Computed values

cubic Ni-Al compound Ni3Al (Pm-3m), V_Ni–Br complex, Br coordinated by 8 Ni and 4 Al, vacancy formation energy included, Br from HBr releasing H2, removed Ni referenced to elemental Ni
functional: PBEsol on rescaled r²SCAN geometries
remark: not checked against measurements; run without spin, though r2SCAN would give the crystal moments
dissolution energy neglecting zero-point vibrations: 2.81 eV
dissolution energy with r2SCAN zero-point correction: 2.80 eV

added Ir atom in a-GeO2, charge 0 e, most stable site in each amorphous cell, cell-averaged
functional: PBEsol on r²SCAN geometries
remark: not checked against measurements; a learned potential made the glass
dissolution energy relative to bulk Ir: 3.04 eV
solution energy relative to a free iridium atom: -5.33 eV

cubic hafnium nitride (HfN) (Fm-3m), He at an interstitial site (He_i), He(g) → He at the minimum-energy site, neighbors: 4 N, 4 Hf
functional: r²SCAN+rVV10 on rescaled r²SCAN geometries
remark: not checked against measurements
dissolution energy neglecting zero-point vibrations: 4.34 eV
dissolution energy with r2SCAN zero-point correction: 4.48 eV

WN (Pm-3m), interstitial Nb
functional: PBEsol on r²SCAN geometries
remark: not checked against measurements
dissolution energy of Nb, referenced to bulk Nb: -1.11 eV

Ti2AlN (P63/mmc), Au on Al's site
functional: PBEsol on r²SCAN geometries
remark: not checked against measurements
Au impurity formation energy, referenced to bulk Au and bulk Al: 0.01 eV

orthorhombic nickel silicide (NiSi) (Pnma), La replacing Ni (La_Ni), Δμ_i ≤ 0 and vacancy E_f ≥ 0 as the only bounds on the rich limits, no limits from other compounds
functional: PBEsol on r²SCAN geometries
remark: not checked against measurements
La impurity formation energy in the Ni-rich limit, referenced to bulk La: 4.94 eV
La impurity formation energy in the Si-rich limit, referenced to bulk La: 3.76 eV

cubic nickel silicide (Ni3Si) (Pm-3m), Zn replacing Si (Zn_Si)
functional: RPBE on r²SCAN geometries
remark: not checked against measurements
Zn impurity formation energy, referenced to bulk Zn and bulk Si: 1.25 eV

tetragonal tantalum nitride (Ta4N5) (I4/m), Be at an interstitial site (Be_i)
functional: optB86b-vdW on r²SCAN geometries
remark: not checked against measurements
dissolution energy of Be, referenced to bulk Be: 0.61 eV

cubic hafnium carbide (HfC) (Fm-3m), Mn replacing Hf (Mn_Hf)
functional: RPBE on r²SCAN geometries
remark: not checked against measurements
Mn impurity formation energy, referenced to bulk Mn and bulk Hf: 3.51 eV

IrO2 (P42/mnm), interstitial I, most stable site, I next to 3 O and 1 Ir, host Ir displaced off the lattice sites, I taken from I2 gas
functional: RPBE on rescaled r²SCAN geometries
remark: not checked against measurements; the small cell strains the interstitial, raising its energy
dissolution energy neglecting zero-point vibrations: 8.49 eV
dissolution energy with r2SCAN zero-point correction: 8.53 eV

hexagonal tantalum nitride (TaN) (P-62m), Mg replacing Ta (Mg_Ta), most favorable crystallographically distinct site, rich conditions limited only by the pure elements or spontaneous vacancies, no other intermetallics or compounds included
functional: RPBE on r²SCAN geometries
remark: not checked against measurements; may not be converged with the cell's size
Mg impurity formation energy in the Ta-rich limit, referenced to bulk Mg: 0.41 eV
Mg impurity formation energy in the N-rich limit, referenced to bulk Mg: -1.56 eV

BSG dielectric containing four boron atoms per 15 silicon atoms (represented by Si30B8O72), one CO2 molecule, lowest-energy solute site in one amorphous cell, centred 3.32 Å from the nearest atom of the solute-free host, minimum solute–host separation r(O–O) = 3.08 Å
functional: r²SCAN+rVV10
remark: not checked against measurements; the glass is a bond-switching model
binding energy of the dissolved species in the host (free gas as zero, negative if bound): -0.46 eV
vibrational zero-point contribution to the solution energy E_sol: 0.02 eV

a-GeSe2, one HCl molecule, lowest-energy solute site in one amorphous cell, centred 3.51 Å from the nearest atom of the solute-free host, minimum solute–host separation r(H–Se) = 2.40 Å
functional: rev-vdW-DF2 on r²SCAN+rVV10 geometries
remark: not checked against measurements; a learned potential made the glass
binding energy of the dissolved species in the host (free gas as zero, negative if bound): -0.48 eV

orthorhombic rhodium silicide (RhSi) (Pnma), Y replacing Si (Y_Si)
functional: PBEsol on r²SCAN geometries
remark: not checked against measurements
Y impurity formation energy, referenced to bulk Y and bulk Si: 2.18 eV

Pd2Si (P-62m), interstitial Sn
functional: RPBE on r²SCAN geometries
remark: not checked against measurements; a lower, disordered structure isn't counted
dissolution energy of Sn, referenced to bulk Sn: 0.51 eV

tetragonal tantalum nitride (Ta4N3) (I4/mmm), Zn replacing N (Zn_N), ordered-vacancy NaCl-type structure, most stable of the symmetry-inequivalent sites
functional: optB86b-vdW on r²SCAN geometries
remark: not checked against measurements
solution energy of Zn relative to bulk Zn and N2: 6.48 eV